Compound & Symmetry & System & Method & Result \\
\hline
NiAuCu2Zn4 & R-3m & neutral Zn vacancy (next to 3 Au, 4 Cu, 1 Ni and 6 Zn), 32-atom cell & SG4 & density of states within about 0.4 eV of the Fermi level 0.327 states/eV per atom \\
rhombohedral NbAl17 & R3m & - & HSEsol & density of states within about 0.4 eV of the Fermi level 0.317 states/eV per atom \\
orthorhombic Ti4MoSi3 & Cmmm & neutral vacancy on the silicon sublattice (V_Si) (next to 1 Mo, 3 Si and 8 Ti), 32-site supercell & DFT-HSE06 & density of states within about 0.4 eV of the Fermi level 0.555 states/eV per atom \\
Pd3AuBi2Sb6 & R-3 & P substituting for Bi, 1 in 8 & DFT-HSE06 & density of states within about 0.4 eV of the Fermi level 0.337 states/eV per atom \\
orthorhombic TiClI2 & Ama2 & hafnium-for-titanium substitution (Hf_Ti), substituted fraction x = 1/8 & DFT (LDA) & density of states within about 0.4 eV of the Fermi level 0.944 states/eV per atom; spin polarisation near the Fermi level 35.41 %; net spin moment of the cell 2.819 μB; largest spin moment on one atom 0.458 μB \\
trigonal ordered Sn0.125Ge0.25Si0.625 & P3m1 & phosphorus-for-silicon substitution (P_Si) (site 4 of 10), substituted fraction x = 1/30 & r2SCAN+rVV10 & density of states within about 0.4 eV of the Fermi level 0.137 states/eV per atom \\
Mo2AsP & P-6m2 & neutral Mo-on-As antisite, 36-atom cell & DFT-r2SCAN & density of states within about 0.4 eV of the Fermi level 0.433 states/eV per atom \\
In2Sb2SeTe5 & Cm & neutral In interstitial, 30-atom cell & SOGGA & density of states within about 0.4 eV of the Fermi level 0.314 states/eV per atom \\
tetragonal TiIrCuAl6 & P4mm & - & DFT-HSE06 & density of states within about 0.4 eV of the Fermi level 0.336 states/eV per atom \\
rhombohedral SrAuAg2 & R3m & palladium-for-silver substitution (Pd_Ag) (10-fold site), substituted fraction x = 1/16 & DFT-r2SCAN & density of states within about 0.4 eV of the Fermi level 0.317 states/eV per atom \\
trigonal Ti3TaAl2N2 & P3m1 & neutral tantalum-on-titanium antisite defect (Ta_Ti) (site 2 of 3), 32-site supercell & DFT-PBEsol & density of states within about 0.4 eV of the Fermi level 0.404 states/eV per atom \\
tetragonal Y3ZrRh4 & P4/mmm & neutral vacancy on the rhodium sublattice (V_Rh) (8-fold site), 32-site supercell & DFT-r2SCAN & density of states within about 0.4 eV of the Fermi level 0.569 states/eV per atom \\
Mg2NiCu3 & R-3m & Al substituting for Mg, 1 in 8 & BLYP & density of states within about 0.4 eV of the Fermi level 0.372 states/eV per atom \\
tetragonal Sr8PtBi5 & I-4 & neutral strontium self-interstitial (Sr_i), 28-site supercell & DFT-PBEsol & density of states within about 0.4 eV of the Fermi level 0.118 states/eV per atom \\
hexagonal Sc6Sb2P & P-62m & neutral scandium self-interstitial (Sc_i), 27-site supercell & DFT-HSE06 & density of states within about 0.4 eV of the Fermi level 0.629 states/eV per atom \\
Al5N4P & I-4m2 & neutral N interstitial, 50-atom cell & r2SCAN+rVV10 & density of states within about 0.4 eV of the Fermi level 0.057 states/eV per atom \\
tetragonal Ba2MgAg3Sn4 & P-4m2 & neutral interstitial nitrogen atom (N_i), 30-site supercell & DFT-HSE06 & density of states within about 0.4 eV of the Fermi level 0.363 states/eV per atom \\
tetragonal YPd5Si & P4/mmm & gold-for-palladium substitution (Au_Pd) (12-fold site), substituted fraction x = 1/20 & WC & density of states within about 0.4 eV of the Fermi level 0.190 states/eV per atom \\
monoclinic Mo5Ru8Co & Cm & lead-for-molybdenum substitution (Pb_Mo) (next to 8 Mo and 4 Ru), substituted fraction x = 1/15 & DFT-HSE06 & density of states within about 0.4 eV of the Fermi level 0.708 states/eV per atom \\
monoclinic Fe5Co7Pt2 & C2/m & neutral iron-on-cobalt antisite defect (Fe_Co) (next to 6 Co, 7 Fe and 1 Pt), 28-site supercell & DFT-r2SCAN & density of states within about 0.4 eV of the Fermi level 0.599 states/eV per atom; spin polarisation near the Fermi level -56.37 %; net spin moment of the cell 57.58 μB; largest spin moment on one atom 3.084 μB \\
Fe7Co & Pmmm & neutral Fe vacancy (site 4 of 5), 32-atom cell & r2SCAN+rVV10 & density of states within about 0.4 eV of the Fermi level 0.629 states/eV per atom; spin polarisation near the Fermi level -56.93 %; net spin moment of the cell 79.41 μB; largest spin moment on one atom 2.946 μB \\
monoclinic Ca3Mg7Ag4 & C2/m & - & optB88-vdW & density of states within about 0.4 eV of the Fermi level 0.542 states/eV per atom \\
tetragonal Ti5Se4 & I4/m & silicon-for-titanium substitution (Si_Ti) (12-fold site), substituted fraction x = 1/15 & DFT-r2SCAN & density of states within about 0.4 eV of the Fermi level 0.673 states/eV per atom \\
monoclinic FeNi3B2 & C2 & - & DFT-r2SCAN & density of states within about 0.4 eV of the Fermi level 0.571 states/eV per atom; spin polarisation near the Fermi level -31.63 %; largest spin moment on one atom 2.480 μB \\